| formula | symmetry | theory | remark | E_f [eV/atom] |
|---|---|---|---|---|
| Hf2TaC2N | P3m1 | PBEsol | - | -1.16 |
| C1 N3 Ti4 | Pm-3m, #221 | revPBE | doubtful: it includes the strain energy of another functional's geometry | -1.58 |